Simulation summary

- a-In–Ga–Zn–O with cation ratio In:Ga:Zn = 2:3:1, 24 In atoms, melt-quench model no. 8, without defects: r2SCAN meta-GGA (remark: not checked against measurements; a learned potential made the glass) mean initial-state 1s binding energy of the 10 In atoms bound to 5 O minus that of all In atoms 0.03 eV, mean initial-state 1s binding energy of the 13 In atoms bound to 6 O minus that of all In atoms -0.01 eV